Er-doped anatase TiO₂ with 2 Er substituting for Ti and 1 oxygen vacancy per 16 formula units, lowest in energy of the arrangements tried, cell shape and volume relaxed, space group P1, parent anatase cell axes with a ≤ b by PBEsol on r²SCAN+rVV10 geometries (remark: this method missed its lab check; the anatase cell is probably only metastable) => high-frequency dielectric constant along a 5.90, bb component of the electronic dielectric tensor 6.17, ε∞ along c 5.62
rutile-type TiO₂ with 1 Zr substituted for Ti per 8 formula units, (001) thin film, -2% in-plane biaxial strain, C2/m structure, parent rutile axes a ≤ b by PBEsol (remark: the same calculation in PBEsol on the r2SCAN+rVV10 structure missed its lab check) => high-frequency dielectric constant along a 6.98, bb component of the electronic dielectric tensor 6.98, ε∞ along c 8.09
Si-alloyed anatase TiO₂ with 1 Si on the Ti sublattice per 8 formula units, (101) film at +2% biaxial strain, space group Cm, the ideal anatase cell's axes by LDA (remark: the same calculation in PBEsol on the r2SCAN+rVV10 structure missed its lab check) => high-frequency dielectric constant along a 6.51, bb component of the electronic dielectric tensor 6.31, ε∞ along c 6.06
TiO₂ (rutile), (001) thin film, -1% in-plane biaxial strain, P42/mnm structure, parent rutile axes a ≤ b by PBEsol on r²SCAN+rVV10 geometries (remark: this method missed its lab check) => high-frequency dielectric constant along a 7.51, bb component of the electronic dielectric tensor 7.51, ε∞ along c 8.78
anatase TiO2 with 2 La for Ti and 1 O vacancy in 16 formula units, lowest arrangement found, stress-free, space group P1, the ideal anatase cell's axes a ≤ b by PBEsol (remark: the same calculation in PBEsol on the r2SCAN+rVV10 structure missed its lab check; the anatase cell is partly reconstructed; functionals give different space groups) => high-frequency dielectric constant along a 6.39, bb component of the electronic dielectric tensor 6.02, ε∞ along c 5.79
perovskite-type BaTiO₃ with 2 Y and 1 vacancy, both on the Ba sublattice, per 8 formula units, lowest-energy configuration found, zero stress, space group P4mm, pseudocubic axes with a ≤ b ≤ c by LDA (remark: the same calculation in PBEsol on the r2SCAN+rVV10 structure missed its lab check; functionals give different forms of the perovskite cell) => high-frequency dielectric constant along a 6.09, bb component of the electronic dielectric tensor 6.09, ε∞ along c 5.21
SrTiO₃ (perovskite, 4 f.u.) with Zn-for-Ti substitution (×1) and O vacancy (×1), lowest-energy configuration found, zero stress, space group Cm, pseudocubic axes with a ≤ b ≤ c by PBEsol on r²SCAN+rVV10 geometries (remark: this method missed its lab check; its symmetry isn't settled) => high-frequency dielectric constant along a 5.45, bb component of the electronic dielectric tensor 5.30, ε∞ along c 5.17
CaTiO₃ (perovskite, 8 f.u. cell, 6 Hf in place of Ti), SG P1, 1 SQS cell, unstressed, pc axes a ≤ b ≤ c by PBEsol on r²SCAN+rVV10 geometries (remark: this method missed its lab check) => high-frequency dielectric constant along a 4.73, bb component of the electronic dielectric tensor 4.79, ε∞ along c 4.68
rutile-phase TiO₂ containing 2 Sc in place of Ti and 1 vacant O site per 8 formula units, pseudomorphic (110) film on SnO₂, lowest-energy arrangement identified, monoclinic Cm, parent rutile axes, a ≤ b by r²SCAN+rVV10 (remark: not checked against measurements; for one orientation of the dopants; from finite fields, so perhaps 2-3% low) => high-frequency dielectric constant along a 5.12, bb component of the electronic dielectric tensor 5.14, ε∞ along c 5.79
perovskite SrTiO3 with 3 Ba for Sr in 4 formula units, lowest arrangement found, (110) film at -2% biaxial strain, space group Pmm2, pseudocubic axes a ≤ b by LDA (remark: the same calculation in PBEsol on the r2SCAN+rVV10 structure missed its lab check; for one orientation of the dopants) => high-frequency dielectric constant along a 6.29, bb component of the electronic dielectric tensor 6.29, ε∞ along c 6.55
rutile-type TiO₂ with 1 Si substituted for Ti per 8 formula units, P1 structure, (101) film constrained to the MoO₂ lattice, directions refer to the ideal rutile unit cell by PBEsol (remark: the same calculation in PBEsol on the r2SCAN+rVV10 structure missed its lab check) => high-frequency dielectric constant along a 5.64, bb component of the electronic dielectric tensor 5.81, ε∞ along c 7.56
anatase TiO2 with 2 Ga for Ti and 2 interstitial H in 8 formula units, lowest arrangement found, stress-free, space group P21, the ideal anatase cell's axes a ≤ b by PBEsol on r²SCAN+rVV10 geometries (remark: this method missed its lab check) => high-frequency dielectric constant along a 6.18, bb component of the electronic dielectric tensor 6.18, ε∞ along c 5.26